DFT results

Calculations on the reaction O-H* + SiMe2(NMe2)2 → O-SiMe(NMe2)2* + CH4 (first ligand exchange) on α-cristobalite SiO$_{2}$(101) with 4.9 Q3 silanols (single Si-OH) per nm² (periodic surface cell, 1.63 nm²) with r2SCAN+rVV10 yield a d(H–C) at the TS (bond formed) of 1.15 Å, a d(Si–O) at the TS (bond formed) of 3.01 Å, a TS bond length of the O–H bond that is cleaved of 1.70 Å, a TS bond length of the Si–C bond that is cleaved of 2.34 Å and a lower bound on the imaginary vibrational wavenumber of the transition state of 84 cm⁻¹.